First-principles data

- amorphous InGaZnO4 of low density (5.53 g/cm³), O atom (bonded to 1 In and 2 Ga at 1.83 to 2.15 Å), defect-free, quenched sample 2: HSE06 on r2SCAN geometries (remark: such values missed their lab check; a learned potential made the glass) quadrupole coupling C_Q of ¹⁷O 4.24 MHz